DFT results

lead zinc tin sulfide Pb<sub>2</sub>ZnSn<sub>3</sub>S<sub>6</sub> in C2/m by HSE06 (remark: doubtful) → hole effective mass (harmonic mean over directions) 0.178 m_0
calcium hafnium sulfide Ca<sub>2</sub>HfS<sub>4</sub> in Pbam, at the lattice parameters of Sr<sub>2</sub>HfS<sub>4</sub> by mBEEF → hole effective mass (harmonic mean over directions) 0.798 m_0
H<sub>8</sub>Ni<sub>3</sub>P<sub>2</sub>O<sub>12</sub> in P2<sub>1</sub>/c by AK13 (remark: doubtful) → hole effective mass (harmonic mean over directions) 6.355 m_0
ordered Cs<sub>0.5</sub>K<sub>0.5</sub>Te<sub>0.5</sub>Se<sub>0.5</sub> in P3m1, -1.2% strain applied along the [11-20] axis by WC → hole effective mass (harmonic mean over directions) 1.804 m_0
BaSrAl4O8 in P-31m by r2SCAN → hole effective mass (harmonic mean over directions) 2.356 m_0
ordered Cs<sub>0.25</sub>Rb<sub>0.25</sub>K<sub>0.5</sub>SrBi in I4mm by r2SCAN → hole effective mass (harmonic mean over directions) 0.830 m_0, 50th-percentile optical transition energy 3.323 eV
CO<sub>2</sub> in C2/c, at 1.5 GPa by EV93 → hole effective mass (harmonic mean over directions) 3.127 m_0
Li2BaSiO4 in I-42m, -2% biaxial strain in the (100) plane by TASK (remark: doubtful) → hole effective mass (harmonic mean over directions) 1.214 m_0
chalcopyrite ZnGeP<sub>2</sub> in I-42d, (110) plane strained biaxially by -1% by r2SCAN → hole effective mass (harmonic mean over directions) 0.228 m_0, strain energy 2.466 meV per atom, mean in-plane stress (negative in compression) -1.945 GPa [experiment: unstrained ZnGeP2 (chalcopyrite, I-42d): hole mass 0.5 m_e]
HfGeO4 in Pmmn by r2SCAN → hole effective mass (harmonic mean over directions) 1.365 m_0
barium tin oxide Ba<sub>3</sub>SnO<sub>5</sub> in P-43m, at the lattice parameters of Ba<sub>3</sub>GeO<sub>5</sub> by MS2 (remark: doubtful) → hole effective mass (harmonic mean over directions) 1.017 m_0
KHBr<sub>2</sub> in R-3m by PBEsol → hole effective mass (harmonic mean over directions) 1.504 m_0, modulus of rigidity (Hill average) 1.55 GPa, aggregate Young's modulus Y (VRH) 4.42 GPa, stiffness matrix element C11 11.11 GPa, stiffness matrix element C12 8.08 GPa